Computed values

With r2SCAN meta-GGA, we obtain for MgHfAgB3 (R-3m) a room-temperature resistivity of 11.3 μΩ-cm.
Calculations on Tb3Au5Zn6 (Immm, orthorhombic) with r2SCAN meta-GGA yield a room-temperature resistivity of 34.9 μΩ-cm.